First-principles data

- CaCu₃Ru₄O₁₂ [Im-3]: r2SCAN density 6.74 g/cm3, formation energy with respect to competing phases 6 meV atom⁻¹, cohesive energy per atom 4.92 eV atom⁻¹, D(EF) 0.31 per eV per atom
- Ti₃Nb₂Mo [P2₁/m]: r2SCAN density 6.93 g/cm3, formation energy with respect to competing phases 23 meV atom⁻¹, cohesive energy per atom 5.45 eV atom⁻¹, D(EF) 1.07 per eV per atom
- MgGa₂SnN₄ [Pmn2₁]: r2SCAN density 5.59 g/cm3, formation energy with respect to competing phases 21 meV atom⁻¹, cohesive energy per atom 4.28 eV atom⁻¹
- Cr2TiS4 [C2/m]: r2SCAN density 3.79 g/cm3, formation energy with respect to competing phases 10 meV atom⁻¹, cohesive energy per atom 4.58 eV atom⁻¹, D(EF) 0.17 per eV per atom
- Ti5MoN6 [P63/mmc]: r2SCAN density 6.07 g/cm3, formation energy with respect to competing phases 60 meV atom⁻¹, cohesive energy per atom 6.46 eV atom⁻¹, D(EF) 0.48 per eV per atom
- In₂GeSe₄ [C2/m]: optB86b-vdW density 5.79 g/cm3, formation energy with respect to competing phases 30 meV atom⁻¹
- Ge5Te6 [R-3m]: rev-vdW-DF2 density 6.22 g/cm3, formation energy with respect to competing phases 16 meV atom⁻¹, D(EF) 0.59 per eV per atom
- GaAl2N3 [Cmc21]: r2SCAN density 4.28 g/cm3, formation energy with respect to competing phases 2 meV atom⁻¹, cohesive energy per atom 5.37 eV atom⁻¹
- FeS [P4/nmm], ISPIN = 1: r2SCAN+rVV10 density 4.63 g/cm3, cohesive energy per atom 4.31 eV atom⁻¹, D(EF) 0.414 per eV per atom [expt.: FeS (NiAs type, P63/mmc): cohesive energy 4.14 eV per atom; FeS (mackinawite, P4/nmm): density 4.3 g/cm³ (natural mineral, minor Ni, calculated from X-ray cell)]
- weberite-type Gd₃NbO₇ [Cmcm]: r2SCAN density 7.57 g/cm3, formation energy with respect to competing phases 16 meV atom⁻¹, cohesive energy per atom 7.03 eV atom⁻¹
- Fe₃Sn₇ [Im-3m]: r2SCAN density 7.90 g/cm3, formation energy with respect to competing phases 228 meV atom⁻¹, cohesive energy per atom 3.45 eV atom⁻¹, D(EF) 0.62 per eV per atom
- ZrFe6Sn6 [P6/mmm]: r2SCAN density 8.50 g/cm3, formation energy with respect to competing phases 59 meV atom⁻¹, cohesive energy per atom 4.14 eV atom⁻¹, D(EF) 0.23 per eV per atom